When the reaction Ru(EtCp)2* → Ru(EtCp)* + (EtCp)* on Ru(0001) precovered with 3.8 CO per nm² (1.59 nm² cell) is calculated with rev-vdW-DF2 (remark: the saddle is mainly another motion than the bond's breaking), the Ru-C distance in the transition state (breaking bond) is 2.19 Å, the magnitude of the transition state's imaginary frequency (rigid slab) is 56 cm-1, the net Bader charge on the adsorbate in the transition state is 0.11 e and the zero-point correction to the forward barrier is -0.08 eV.
When the reaction Ru(dmbd)* → Ru* + dmbd* on Al/Ru-terminated RuAl(110) (dmbd: 2,3-dimethylbutadiene) is calculated with rev-vdW-DF2 (remark: a much lower path may exist; DFT didn't follow the whole path), the Ru-C distance in the transition state (breaking bond) is 2.48 Å, the magnitude of the transition state's imaginary frequency (rigid slab) is 12 cm-1, the net Bader charge on the adsorbate in the transition state is -1.21 e and the zero-point correction to the forward barrier is -0.03 eV.